First-principles data

Formula, Symmetry, Theory, Debye characteristic temperature from elastic data [K]
ScPt2Cd, I-4m2, DFT-PBEsol, 268.2
Ga2Al2N3As, Cmm2, DFT-r2SCAN, 582.6
ordered CdS0.2Se0.8, R3m, DFT (LDA), 189.1
CaAuLi, Imm2, DFT-PBEsol, 187.0
AgGa, P-6m2, DFT-PBEsol, 221.7
LiScTe2, R-3m, DFT-PBEsol, 247.7
VW2MoSi8, Pmmm, DFT-PBEsol, 655.6
Ba2AgAs, R-3m, DFT-PBEsol, 151.2
Be2Cd3Se5, R3m, DFT-PBEsol, 226.2
Al3N2P, Imm2, PET-OMat-S (machine-learned potential), 743.8
Mg6Zr2NbPb3, C2/m, DFT-PBEsol, 309.7
SnPbS4, P2_1/c, DFT-PBEsol, 133.7
Pb2HfSnO6, R3, DFT-PBEsol, 215.8
Y3Sc2InN6, P3m1, DFT-PBEsol, 624.3
Sc2Co3Ir3B4, Cmmm, PET-OMat-S (machine-learned potential), 473.0
InPO4, I41/amd, DFT-PBEsol, 514.6
LaPdGaSi, R3m, DFT-PBEsol, 305.3
ordered InAs0.4Sb0.6, Imm2, PET-OMAD-S (machine-learned potential), 206.2
GeSSe, Cc, DFT-PBEsol, 198.0
Nb4W3Al, Pmmm, DFT-PBEsol, 316.6
Pd2AuIn, P4/mmm, DFT-PBEsol, 283.2
CsNaZnS2, I-4m2, DFT-HSE06, 216.3
TiNbCN, P2_1/m, DFT-PBEsol, 811.0
Cd3HgBe2Te6, P3m1, DFT-PBEsol, 181.0
Lu2SiS, R-3m, DFT-HSE06, 294.1
Mg2AuNi, P4/mmm, DFT-PBEsol, 252.6
SrGeF6, R-3m, PBEsol+U, 302.1
CsBeAs, C2/m, DFT-PBEsol, 192.7
NaAgYInI6, R3, PET-OMat-S (machine-learned potential), 91.77
Cs2KInBr4, P2/m, DFT-PBEsol, 125.3
Al2BAs3, I-4m2, DFT-r2SCAN, 454.5
Rb2AgTlI4, P2/m, DFT (LDA), 114.2